LiMgIr₄Sn₄ [#25], ε_biax = +0.75% in the (001) plane; PBEsol; density of states within about 0.2 eV of the Fermi energy: 0.436 states/eV per atom; avg. in-plane stress (+ = tension): 1.289 GPa
Hf2Ni4ZnGa [P-3m1], +1.6% uniaxial strain along [1-100]; LAK; density of states within about 0.2 eV of the Fermi energy: 0.610 states/eV per atom
Zr4Ti2BSb2 [Amm2], +1% biaxial strain in the (100) plane; PBEsol; density of states within about 0.2 eV of the Fermi energy: 0.416 states/eV per atom; E_strained − E_unstrained: 2.443 meV/atom; avg. in-plane stress (+ = tension): 2.174 GPa
YNi2B2C [I4/mmm], +4.5% shear strain between [001] and [100]; PBEsol; density of states within about 0.2 eV of the Fermi energy: 0.476 states/eV per atom; E_strained − E_unstrained: 4.174 meV/atom; shearing stress: 2.825 GPa
Zr₆CuTe₂ [#189]; r2SCAN+SOC; density of states within about 0.2 eV of the Fermi energy: 0.502 states/eV per atom
CoSe2 [C2/m], at 9 GPa; r2SCAN; density of states within about 0.2 eV of the Fermi energy: 0.259 states/eV per atom
AgGa6Sn [P4/mmm]; GAM; density of states within about 0.2 eV of the Fermi energy: 0.392 states/eV per atom
Ga₂SbB₂As₅ [#44]; PBEsol; density of states within about 0.2 eV of the Fermi energy: 0.119 states/eV per atom